Compound  Symmetry  Method  Elastic shear modulus [GPa]  Young's modulus E [GPa]  Poisson ratio (ν)  Calculated density [g/cc]  Hydrostatic bulk modulus [GPa]  Elastic anisotropy (universal index)
Ba3V2S8  R-3m  r2SCAN+rVV10  19.5  51.0  0.31  3.82  43.9  0.36